PET-OMat-S (machine-learned potential) predicts that ScInZnSe₃ (space group Cmcm, No. 63) has a lowest zone-center optical phonon frequency (negative if imaginary) of 13.71 cm⁻¹.
DFT (PBEsol) gives InAl₅As₆ (space group C2, No. 5) a lowest zone-center optical phonon frequency (negative if imaginary) of 67.92 cm⁻¹.
MEAM (force field) gives Pt₃Cu₇ (space group C2/m, No. 12) a lowest zone-center optical phonon frequency (negative if imaginary) of 70.26 cm⁻¹.
DFT (PBEsol) gives YTi₂Rh₂ (space group I4/mmm, No. 139) a lowest zone-center optical phonon frequency (negative if imaginary) of 104.9 cm⁻¹.
EAM (force field) gives TaCo2Ni (space group R-3m) a lowest zone-center optical phonon frequency (negative if imaginary) of 95.05 cm⁻¹.
EAM (force field) predicts that ZrTa₅Mo₆ (space group Immm, No. 71) has a lowest zone-center optical phonon frequency (negative if imaginary) of 84.21 cm⁻¹.
DFT (PBEsol) gives Mg₂CdZn₂Se₅ (space group Imm2, No. 44) a lowest zone-center optical phonon frequency (negative if imaginary) of 43.68 cm⁻¹.
DFT (PBEsol) predicts that PtPd₄Ni₄ (space group I4/mmm, No. 139) has a lowest zone-center optical phonon frequency (negative if imaginary) of 102.1 cm⁻¹.
DFT (PBEsol) gives MgVN2 (space group R-3m) a lowest zone-center optical phonon frequency (negative if imaginary) of 122.3 cm⁻¹.
PET-OMat-S (machine-learned potential) predicts that Pt4Pd4Zn (space group I4/mmm) has a lowest zone-center optical phonon frequency (negative if imaginary) of 88.55 cm⁻¹.
DFT (PBEsol) gives TaVN (space group P3m1) a lowest zone-center optical phonon frequency (negative if imaginary) of 172.1 cm⁻¹.
EAM (force field) predicts that TiCu₂ (space group P6₃/mmc, No. 194) has a lowest zone-center optical phonon frequency (negative if imaginary) of 63.11 cm⁻¹.
DFT (PBEsol) gives Ti₂Ir (space group I4/mmm, No. 139) a lowest zone-center optical phonon frequency (negative if imaginary) of 178.4 cm⁻¹.
DFT (PBEsol) gives Rh₄NiIn₅ (space group P4/mmm, No. 123) a lowest zone-center optical phonon frequency (negative if imaginary) of 52.56 cm⁻¹.
SevenNet-l3i5 (machine-learned potential) predicts that Cr8Co (space group I4/mmm) has a lowest zone-center optical phonon frequency (negative if imaginary) of 124.0 cm⁻¹.
MACE-MPA-0 (machine-learned potential) predicts that HfZn₈ (space group I4/mmm, No. 139) has a lowest zone-center optical phonon frequency (negative if imaginary) of 63.83 cm⁻¹.
PET-OMat-S (machine-learned potential) gives Ga₂BP₃ (space group Cm, No. 8) a lowest zone-center optical phonon frequency (negative if imaginary) of 101.2 cm⁻¹.
DFT (PBEsol) gives InAl₂PSb₂ (space group P3m1, No. 156) a lowest zone-center optical phonon frequency (negative if imaginary) of 35.29 cm⁻¹.
DFT (PBEsol) gives LaAg₅Zn₇ (space group C2, No. 5) a lowest zone-center optical phonon frequency (negative if imaginary) of -32.21 cm⁻¹.
EAM (force field) gives TaAu2Cu (space group P4/mmm) (remark: doubtful: it relaxed to a cell whose proportions differ from the given one's by over 8%) a lowest zone-center optical phonon frequency (negative if imaginary) of 75.77 cm⁻¹.
PET-OMat-S (machine-learned potential) predicts that HfTaC₂ (space group P4/nmm, No. 129) has a lowest zone-center optical phonon frequency (negative if imaginary) of 110.5 cm⁻¹.
DFT (PBEsol) predicts that Co₂NiCu (space group R3m, No. 160) has a lowest zone-center optical phonon frequency (negative if imaginary) of 98.85 cm⁻¹.
EAM (force field) gives CoPdNi₂ (space group R3m, No. 160) a lowest zone-center optical phonon frequency (negative if imaginary) of 70.07 cm⁻¹.
DFT (PBEsol) gives AgZn₂GaS₄ (space group I-42m, No. 121) a lowest zone-center optical phonon frequency (negative if imaginary) of 58.24 cm⁻¹.
r2SCAN meta-GGA gives SrSnS2 (space group P21/m) a lowest zone-center optical phonon frequency (negative if imaginary) of 46.44 cm⁻¹.
SevenNet-l3i5 (machine-learned potential) gives CsCo₃O₆ (space group C2/m, No. 12) a lowest zone-center optical phonon frequency (negative if imaginary) of 31.46 cm⁻¹.
DFT (PBEsol) predicts that Fe₂PdNi₂ (space group P4/mbm, No. 127) has a lowest zone-center optical phonon frequency (negative if imaginary) of 59.98 cm⁻¹.
PET-OMAD-S (machine-learned potential) predicts that Sc₃Ir₂Cu (space group P4/mmm, No. 123) has a lowest zone-center optical phonon frequency (negative if imaginary) of 79.52 cm⁻¹.
PET-OMat-S (machine-learned potential) gives Ti3MoNi2 (space group P4/mmm) a lowest zone-center optical phonon frequency (negative if imaginary) of 89.72 cm⁻¹.
SevenNet-0 (machine-learned potential) predicts that RuNi₄ (space group Immm, No. 71) has a lowest zone-center optical phonon frequency (negative if imaginary) of 92.03 cm⁻¹.
DFT (PBEsol) predicts that RhCu₅ (space group C2/m, No. 12) has a lowest zone-center optical phonon frequency (negative if imaginary) of 132.0 cm⁻¹.
PET-OMat-S (machine-learned potential) gives LaPdAuAg (space group R3m, No. 160) a lowest zone-center optical phonon frequency (negative if imaginary) of 52.20 cm⁻¹.